When a freestanding sheet of CuCdAsBr is calculated with GGA-PBEsol (remark: doubtful), the work function is 5.11 eV.
We ran r²SCAN on the (001) surface of rock-salt YAs (Fm-3m) (23.0 Å film) and found that its surface energy is 0.74 J/m2.
When a (001) slab of W3Ge2Si4 (C2/m) (13.7 Å film) is calculated with LDA, the surface energy is 2.27 J/m2.
When a (11-20) slab of InGaNAs (P3m1) (7.4 Å film) is calculated with r²SCAN (remark: doubtful: it includes the strain energy of another functional's geometry), the surface energy is -0.13 J/m2.
We ran GGA-PBEsol on a (11-20) slab of AlInO3 (R3c) (5.2 Å film) and found that its ionization potential is 6.47 eV.
We ran PBE+D3(BJ) on an iodine-on-selenium substitution in NbSn3S6Se2 (P-3m1) (1 in 6) and found that its density of states within about 0.4 eV of the Fermi level is 0.295 states/eV per atom.
When CoCuAl3 (P3m1) is calculated with EAM (force field), the shear modulus (Hill average) is 15.89 GPa, the Young's modulus (Hill average) is 45.00 GPa, the elastic constant C11 is 113.4 GPa, the elastic constant C12 is 97.04 GPa, the elastic constant C13 is 64.75 GPa and the elastic constant C33 is 127.8 GPa.
When an iodine-on-sulfur substitution in Hf2SSe2Te (P3m1) (1 in 4) is calculated with r2SCAN+rVV10 (remark: doubtful), the density of states within about 0.4 eV of the Fermi level is 0.223 states/eV per atom.
When a (11-20) slab of Cd2HgS2Te (P3m1) (8.6 Å film) is calculated with HSEsol, the ionization potential is 6.14 eV.
We ran PBE0@PBE on Al2GaAs3 (P3m1) and found that its calculated smallest direct gap is 2.525 eV.
We ran GGA-PBEsol on SiGe (P21) and found that its volume is 23.1 Å³/atom.
We ran PBE+D3(BJ) on a neutral Se vacancy (next to 3 In) in InGaSe2 (P-6m2) (32-atom cell, from the pure elements) and found that its formation energy is 2.00 eV.
We ran r²SCAN on a sheet of HfTiS2Se2 (P2/m) (2 layers) and found that its work function is 5.65 eV.
We ran r2SCAN+D3(BJ) on a neutral vacancy on the selenium sublattice (next to 2 Mo and 1 Nb) in Nb2WMoSe8 (Pmm2) (24-atom cell) and found that its mean outward shift of the defect site's first shell of neighbours is -0.139 Å and its largest shift of a host atom is 0.203 Å.
When Al3N2P (Imm2) is calculated with GGA-PBE, the bulk modulus is 139 GPa.
We ran PET-OMAD-S (machine-learned potential) on a neutral vacancy on the sulfur sublattice (next to 2 Nb and 1 Re) in a sheet of NbMoReS6 (27-atom cell, from the pure elements) and found that its formation energy is 2.32 eV.
When a neutral vacancy on the cobalt sublattice in shandite Co3Sn2S2 (28-atom cell, from the pure elements) is calculated with SevenNet-l3i5 (machine-learned potential), the formation energy is 0.25 eV.
When MoSSe (Pm) is calculated with PBE+D3(BJ), the hole mass (harmonic mean over directions) is 0.865 m_e.
We ran r2SCAN+rVV10 on a neutral Ti vacancy (site 2 of 2) in HfTi3Si8 (Amm2) (36-atom cell, from the pure elements) (remark: doubtful: it includes the strain energy of another functional's geometry) and found that its formation energy is 3.17 eV.
We ran GGA-PBEsol on a (100) slab of TiCd (P4/nmm) (5.7 Å film) and found that its surface energy is 1.41 J/m2.
When a bismuth-on-molybdenum substitution in TiMoTe4 (P-6m2) (1 in 4) is calculated with rev-vdW-DF2, the lattice constant a is 3.734 Å, the lattice constant c is 13.57 Å, the mean distance from the doped site to its 6 nearest neighbours is 3.032 Å and the change in volume per atom is 4.673 %.
When AgP2VSe6 (C2) is calculated with PBE+D3(BJ), the mean spacing of the layers is 6.500 Å.
We ran GGA-PBEsol on neutral antisite niobium on the tantalum sublattice in Li2TaNbO6 (R3) (40-atom cell, from the pure elements) and found that its formation energy is 0.54 eV.
We ran optB88-vdW on a neutral vacancy on the tin sublattice in a sheet of SnSb2Te4 (28-atom cell) and found that its calculated widest gap near the Fermi level is 0.580 eV and its calculated gap between filled and empty levels is 0.000 eV.